Q: What does PBEsol give for Ge2 La1 Mn2 [I4/mmm] (FM)?
A: The V/N is 17.5 Å³ per atom.

Task: estimate the HSE06 result for HfZr2TiO8 [I-4] (+2% uniaxial strain along [110]).
Answer: computed minimum vertical band gap 5.124 eV

Q: What does LDA give for h-BN [P63/mmc] (-2% biaxial strain in the (0001) plane) (remark: doubtful)?
A: The hole effective mass (harmonic mean over directions) is 1.077 m_0.

Q: What does WC give for Sn1 Te1 [Fm-3m] (at the lattice parameters of GeTe) (remark: doubtful)?
A: The DOS near E_F (about ±0.2 eV) is 0.114 states/eV per atom.

Task: estimate the GLLB-SC result for a two-dimensional (2D) nanosheet of Bi1 Ge1 In1 Te4 (-0.5% in-plane biaxial strain) (remark: doubtful: the k-points may have missed a band edge, or a crossing of bands).
Answer: hole effective mass (harmonic mean over directions) 0.339 m_0

Task: estimate the revPBE result for C1 In1 Mn3 [Pm-3m] (at the lattice parameters of Ti3InC).
Answer: total magnetic moment per atom 1.97 μ_B/atom

Task: estimate the rev-vdW-DF2 result for WMoO6 [P21/m] (+2% biaxial strain in the (001) plane).
Answer: largest W–ligand distance in the first coordination shell 2.121 Å and out-of-plane strain normal to (001) -2.868 %

Q: What does PBE+D3 give for C3 Li2 Sn2 [R3m] (external pressure of 2 GPa)?
A: The DOS near E_F (about ±0.2 eV) is 0.331 states/eV per atom.